[rev-vdW-DF2] MoO2Br2 adsorbed on Al-precovered Mo(110) with 14.3 Al atoms per nm², periodic surface cell of 1.12 square nanometres (remark: an adsorbed state may be short-lived; it may split as it lands): net charge of the adsorbed species by Bader analysis = -3.73 e, work-function difference between the surface with and without the adsorbate = -0.01 eV, upper end of the adsorbate's harmonic vibrational spectrum = 590 cm-1
[DFT (r2SCAN)] copper (Cu) [Fm-3m, No. 225], cleavage fracture on a (100) plane decorated with As_Cu substitutional defects, 3.92 As atoms/nm² (1 per 4 primitive surface cells), charge-neutral supercell, cleaved between atomic layers 1.79 Å apart (remark: not checked against measurements): ideal work of separation to form two relaxed surfaces = 2.71 J m⁻²
[binary-encounter-Bethe (BEB) theory on G0W0 levels//ωB97X-D3(BJ)] gaseous BrF5, name: bromine pentafluoride (remark: not checked against measurements): electron-impact ionisation rate coefficient for Maxwellian electrons at kT = 2 eV = 2e-17 m³/s, electron-impact ionisation rate coefficient for Maxwellian electrons at kT = 3 eV = 3.6e-16 m³/s, electron-impact ionisation rate coefficient for Maxwellian electrons at kT = 5 eV = 4.4e-15 m³/s, electron-impact ionisation rate coefficient for Maxwellian electrons at kT = 10 eV = 3.6e-14 m³/s
[LAK on r²SCAN geometries] Bi-doped Si3Ge (P-4m2, 0.521% of Si sites substituted, 1.9×10²⁰ cm⁻³), ordered alloy host, neutral dopants in a periodic supercell, site with 2 Si and 2 Ge neighbors, lattice fixed at undoped r2SCAN values, C2v site, without spin-orbit coupling (remark: the same calculation in HSE06 missed its lab check; another form is close in energy, and other methods may prefer it): optical effective mass of the undoped host in the rigid-band approximation at the same electron concentration = 0.443 m₀, unscreened plasma energy of the undoped host in the rigid-band approximation at the same electron concentration = 0.766 eV
[DFT (LDA)] calcium-doped Hf0.75Zr0.25O2 in the polar Pca2_1 phase, Ca on 6.25% of cation sites with compensating V_O on 3.12% of O sites, zero external stress, random alloy modelled by one Hf23Zr7Ca2O62 SQS: mean static relative permittivity at constant strain = 21.7, static dielectric constant along the long a axis at fixed strain = 19.3, b-axis static k value at fixed strain = 22.6, clamped static relative permittivity along the polar axis c = 23.1
[DFT-PBEsol] TiSi2 [Fddd], randomly placed Pd atoms on Ti sites, 2.9 per 100 lattice sites, or 9% of the Ti sites: shortest Pd–Pd distance = 3.20 Å, closest Pd···Ti contact = 3.12 Å, closest Pd···Si contact = 2.51 Å, shortest Ti–Ti distance = 3.13 Å, closest Ti···Si contact = 2.48 Å, shortest Si–Si distance = 2.44 Å
[HISS] interstitial H near the interface of GeO2 on Ge(001), 0.3 Å into the amorphous GeO2 from interface 1, bonded to 1 O at charge +1, bonded to 1 Ge at charge -1 (remark: one site in one model; includes a wider rearrangement of the stack; the same calculation in HSE06 missed its lab check): energy of the +1/-1 charge transition level above the valence-band maximum of germanium = 0.76 eV
[DFT (r2SCAN)] hexagonal boron nitride, Si–Si complex (SiB–SiB), at the experimental lattice parameters, charge state 0: Bader charge of one B atom 2.9 Å from the defect center = 1.71 e, Bader charge of one N atom 3.0 Å from the defect center = -2.29 e, Bader charge of one B atom 3.1 Å from the defect center = 2.21 e, average net Bader charge of 2 boron atoms at a distance of 3.3 Å from the defect centre = 2.22 e, Bader charge of one N atom 3.3 Å from the defect center = -2.20 e, Bader charge of one B atom 3.4 Å from the defect center = 2.22 e